First-principles data

C₇H₇N₃O₂ [Pc]
functional: r2SCAN+rVV10
distance to the next valence band: 0.00 eV

CdS [Pmmn]
functional: r2SCAN+rVV10
distance to the next valence band: 0.00 eV

BaSbF₅ [Pbcm]
functional: r²SCAN
distance to the next valence band: 0.05 eV

Ca₂YW₂O₁₂As [I4₁/a]
functional: r²SCAN
distance to the next valence band: 0.00 eV

Ba₃P₂O [Pbam]
functional: r2SCAN+rVV10
distance to the next valence band: 0.17 eV

RhCaKCl₆ [P-31c]
functional: r2SCAN+rVV10
distance to the next valence band: 0.00 eV

C13H10ClN3OS [P-1]
functional: r2SCAN+rVV10
distance to the next valence band: 0.04 eV

ScY₃O₆ [Ia-3]
functional: r²SCAN
distance to the next valence band: 0.00 eV

CePbBa₂O₆ [R-3]
functional: r²SCAN
distance to the next valence band: 0.00 eV

InS [R-3m]
functional: r2SCAN+rVV10
distance to the next valence band: 1.34 eV

C₈H₈Cu₂N₈ [P2₁/c]
functional: r2SCAN+rVV10
distance to the next valence band: 0.00 eV

Pb5As3O9Cl [P63/m]
functional: r²SCAN
distance to the next valence band: 0.00 eV

Ba₃Te₂F₂ [C2/m]
functional: r2SCAN+rVV10
distance to the next valence band: 0.19 eV

C14H14CdN4O4 [Iba2]
functional: r2SCAN+rVV10
distance to the next valence band: 0.00 eV

Ag₂BaSiTeS₃ [Cm]
functional: r2SCAN+rVV10
distance to the next valence band: 1.19 eV

Sn₂GeI₆ [P-31m]
functional: r2SCAN+rVV10
distance to the next valence band: 0.01 eV

La₃N₂Cl₃ [Cmcm]
functional: r2SCAN+rVV10
distance to the next valence band: 0.00 eV

Tb₂S₃ [Pnma]
functional: r²SCAN
distance to the next valence band: 0.23 eV

CaNa₄P₂ [R-3m]
functional: r²SCAN
distance to the next valence band: 0.06 eV

Sm₃NaSiS₇ [P6₃]
functional: r²SCAN
distance to the next valence band: 0.00 eV

HgBi₄S₇ [Cm]
functional: r2SCAN+rVV10
distance to the next valence band: 0.33 eV

Al₂BaSi₂O₈ [P-3m1]
functional: r²SCAN
distance to the next valence band: 0.07 eV

CaAsSe₃ [P1]
functional: r2SCAN+rVV10
distance to the next valence band: 0.25 eV

K₆O₂S [C2/m]
functional: r2SCAN+rVV10
distance to the next valence band: 0.00 eV